formula  symmetry  system  method  remark  result
amorphous HfO2 with 6.7 OH per nm²  -  surface Hf atom (bonded to 6 O, and to F of the adsorbate; 3.3 Å below the adsorbate-free surface's top heavy atom; one of 2 alike) beside intact adsorbed TaF5, coverage 0.84 per nm²  r2SCAN on r2SCAN+rVV10 geometries  one small patch, and a learned potential made the glass  Bader charge of Hf (ground state) 2.64 e; Bader charge of Hf (with the core hole, counting its charge) 2.80 e
the reaction Ru(acac)2(CO)2(g) + 2 Al(CH3)3(g) → Ru(s) + 2 Al(acac)(CH3)2(g) + CH3CCH(g) + HCHO(g) + 1/2 O2(g)  -  acac: acetylacetonate  RPBE//rev-vdW-DF2  this method missed its lab check, putting depositions too far uphill  electronic reaction energy 0.61 eV; reaction free energy with each gas at 1 bar (200 °C) -0.32 eV; reaction free energy with each gas at 1 bar (300 °C) -0.50 eV; reaction free energy with each gas at 1 bar (400 °C) -0.68 eV
quartz-type GeO2  -  substitutional Al on the Ge site, total spin moment of 2 μB in the +1 charge state and 1 μB in the 0 charge state, with a metastable structure in the +1 charge state  r²SCAN  one charge would lose its carrier to a band; from an extrapolated curve; such barriers missed their lab check, and real ones can be far lower  classical capture barrier from the configuration-coordinate curves (hole capture at charge 0) 0.15 eV; Marcus capture barrier (hole capture at charge 0) 0.16 eV
non-crystalline Ga-Zn oxide of metal composition Ga:Zn = 1:2  -  O atom (bonded to 1 Ga and 3 Zn; 3.39 Å from the defect) at an O vacancy with one H 2.8 Å away (charge -1; as H on metal; the missing O was bonded to 3 Ga; the metals nearest to the vacant site are Ga at 1.5 Å, Ga at 1.6 Å, Ga at 2.5 Å, Zn at 3.3 Å and Zn at 3.7 Å)  HSE06 on r2SCAN geometries  such values missed their lab check; a learned potential made the glass; metals trap two of the electrons, and in HSE06 such forms are almost never as stable as charge +1  quadrupole coupling C_Q of ¹⁷O 3.56 MHz
6-cation-layer (100) free-standing slab of ZnO in the body-centred tetragonal (P42/mnm) phase  -  Miller indices referred to a 5.5 × 5.5 × 3.3 Å cell, 2×1 surface cell, 2 H2O adsorbed per 36 Å² cell on each surface  r2SCAN+rVV10  not checked against measurements  spacing between cation layers 1 and 2 (counted from the surface, mean of both faces) 2.793 Å; spacing between cation layers 2 and 3 (counted from the surface, mean of both faces) 2.759 Å; spacing between cation layers 3 and 4 (counted from the surface, mean of both faces) 2.752 Å
diamond cubic Si  Fd-3m  Au on Si's site next to Bi on Si's site, charge +1, spin 3/2, about C3v symmetry, nucleus: Si with 3 Si at 2.34 Å and 1 Bi at 2.62 Å, 4.41 Å from the atom with the most spin, mean of 3 alike  HSE06  the ground state is unsure  net spin on the atom (in its Voronoi cell) 0.060 electrons; net s spin on the atom (in its PAW sphere) 0.001 electrons; net p spin on the atom (in its PAW sphere) 0.022 electrons; net d spin on the atom (in its PAW sphere) 0.002 electrons
cubic In2O3  -  substitutional Ca on the In site, In site, CN = 6 (O), d_avg = 2.18 Å, M = 2 μB (q = +1), 1 μB (q = 0)  DD-r2SCAN  the same atoms are lower as another defect; from an extrapolated curve; such barriers missed their lab check, and real ones can be far lower  classical capture barrier from the configuration-coordinate curves (electron capture at charge +1) 0.28 eV; Marcus capture barrier (electron capture at charge +1) 0.49 eV
α-cristobalite SiO2(101) with 4.9 single silanols per nm²  -  band of the bend of OH bonded to Hf and Si (one mode per cell) at the reacting site before the step O-HfCl3* + iPrOH → O-HfCl2(OiPr)* + HCl (earlier: HfCl4 binds at O-H and loses Cl as HCl), 1.6 nm² cell  GGA-PBEsol  such values missed their lab check in r2SCAN+rVV10  harmonic wavenumber 1143 cm-1
reaction Ir(EtCp)(cod)* → Ir(cod)* + (EtCp)* on Ir(211) precovered with 7.7 CO per nm²  -  1.82 nm² cell, cod: 1,5-cyclooctadiene  harmonic transition-state theory on RPBE//rev-vdW-DF2  DFT didn't follow the whole path; may be too fast, as any rise to the separated fragments isn't counted; the reactant is unbound in this method, so this means little  log10 of the forward rate constant in s⁻¹ (200 °C) -1.6; log10 of the forward rate constant in s⁻¹ (300 °C) 0.9; log10 of the forward rate constant in s⁻¹ (400 °C) 2.7
non-crystalline In-Ga oxide of metal composition In:Ga = 1:2  -  Ga atom (bonded to 4 O; 3.73 Å from the defect) at interstitial H (charge +1; as a hydroxyl; nearest metals Ga at 2.2 Å, Ga at 2.4 Å, Ga at 2.7 Å, Ga at 2.7 Å and Ga at 2.8 Å)  r²SCAN  such values missed their lab check; a learned potential made the glass; includes a lasting rearrangement of the glass; the sign means little, as η is near 1  quadrupole coupling C_Q of ⁷¹Ga -9.9 MHz; field-gradient asymmetry η 0.94
Pd adatom at a close-packed Ni(100) step  -  -  r2SCAN+rVV10  this method missed its lab check on metal adatoms  adsorption energy at the step's foot, from the free atom (negative if bound) -4.644 eV
Ni2Si  Pnma  interstitial Mo  RPBE on r2SCAN geometries  not checked against measurements; it pushes an atom of Ni off its site  solution energy (against bulk Mo) 3.37 eV
O vacancy near the GeO2/Ge(001) interface (model 2)  -  1.5 Å into the Ge from interface 1, total charge 0, reaction: Ge-Ge + H2 → Ge-H + H-Ge  RPBE  one path at one site in one model; not checked against measurements  forward barrier 2.45 eV
clean tungsten (110) surface  -  ordered monolayer of the alcohol C10H5F17O (R-OH → RO* + ½ H2, R = 1H,1H,2H,2H-perfluorodecyl), Γ = 3.54 molecules nm⁻², 1/cell  rev-vdW-DF2  -  number of gauche bonds in the tails 0 per cell; mean number of bonds to the surface 3 per molecule; mean bond length from the molecule's O to the surface's W 2.20 Å
gaseous PtCl2(tmeda)  -  name: dichloro(tetramethylethylenediamine)platinum  binary-encounter-Bethe (BEB) theory on G0W0 levels//ωB97X-D3(BJ)  not checked against measurements  electron-impact ionization rate coefficient (Maxwellian electrons, kT = 2 eV) 1.9e-15 m³/s; electron-impact ionization rate coefficient (Maxwellian electrons, kT = 3 eV) 1.2e-14 m³/s; electron-impact ionization rate coefficient (Maxwellian electrons, kT = 5 eV) 6.5e-14 m³/s; electron-impact ionization rate coefficient (Maxwellian electrons, kT = 10 eV) 2.9e-13 m³/s
4H-SiC  P63mc  P on C's site next to Ti on Si's site, 4H polytype, charge 0, spin 1/2, on the quasi-cubic site of C and the quasi-cubic site of Si, about Cs symmetry, nucleus: Si with 4 C at 1.83 to 1.90 Å, 3.23 Å from the atom with the most spin, mean of 2 alike  r2SCAN on HSE06 geometries  not fully relaxed; the isotropic part lacks core polarization  isotropic ²⁹Si hyperfine coupling a -17.9 MHz; axial ²⁹Si hyperfine coupling b (A∥ = a + 2b) -1.06 MHz